Simulation summary

cesium silver indium chloride double perovskite / DFT (PBEsol) / me*: 0.26 m0
monoclinic HfTiV2O8 [No. 8] / r2SCAN meta-GGA (remark: doubtful) / me*: 3.46 m0
monoclinic ordered HfS0.25Se1.75 [No. 8] / LAK (remark: doubtful) / me*: 0.51 m0
tetragonal SrCaTi2O6 [No. 99], lattice parameters set to SrPbTi2O6 values / PBE+U (remark: doubtful) / me*: 0.71 m0